{"compound": "SiOCH, modeled as methylated amorphous SiO₂ with 2.8 Si-CH₃ and 1.4 OH per nm²", "system": "reaction OH* + MeSH → SMe* + H2O (MeSH = methanethiol), 1.45 nm² cell", "method": "r2SCAN+rVV10", "remark": "one patch of a glass that a learned potential made; the slab may have a lower form", "H–O separation at the saddle point for the bond that forms [Å]": 1.12, "Si–S separation at the saddle point for the bond that forms [Å]": 2.40, "d_TS(S–H) of the bond cleaved in the reaction [Å]": 1.76, "d_TS(Si–O) of the bond cleaved in the reaction [Å]": 1.80, "lower bound on the imaginary frequency of the transition state [cm⁻¹]": 602, "ZPE correction to the transition-state energy, relative to the separated reactants [eV]": 0.00}
{"compound": "hydroxylated (0001) surface of α-Al₂O₃ with a bridging OH density of 15.3 nm⁻²", "system": "reaction O-SiMe3* + NH3 → O-H* + SiMe3(NH2) (inhibitor's displacement; following O-H* + SiMe3(NMe2) → O-SiMe3* + HNMe2; the grafted Si is bonded to one O of the surface), 1.37 nm² cell", "method": "r2SCAN+rVV10", "TS distance between the H and O atoms that become bonded [Å]": 2.45, "TS distance between the Si and N atoms that become bonded [Å]": 1.88, "TS bond length of the Si–O bond that is cleaved [Å]": 2.34, "TS bond length of the H–N bond that is cleaved [Å]": 1.04, "lower bound on the TS imaginary frequency [cm⁻¹]": 159}